First-principles data

Q: What does DFT (r2SCAN) give for Y2NiIrAl4 (space group Amm2)?
A: The states at Fermi level with spin-orbit coupling is 0.53 per eV per atom and the cohesive energy with spin-orbit coupling is 4.99 eV/atom.

Task: estimate the DFT (r2SCAN) result for Ir1 Ni1 Ru4 (space group Amm2).
Answer: states at Fermi level with spin-orbit coupling 0.83 per eV per atom and cohesive energy with spin-orbit coupling 5.87 eV/atom